Calculated properties

Compound, System, Theory, Remark, Initial-state contribution to the O 1s binding energy shift from the average over O atoms in the defect-free film [eV], "O 1s binding energy shift without final-state effects, relative to the same atom in the absence of the defect [eV]"
amorphous InGaZnO4 of low density (5.24 g/cm³), "O atom (bonded to 4 In; 3.40 Å from the defect) at an O vacancy (charge +2; the missing O was bonded to 1 In, 1 Ga and 1 Zn; nearest metals In at 2.6 Å, Zn at 2.9 Å and Zn at 3.4 Å)", r²SCAN, "not checked against measurements; a learned potential made the glass; includes a lasting rearrangement of the glass; without the cell's charged background, about 0.2 eV higher per unit of positive charge; with the core hole its sign may differ", 0.34, 0.53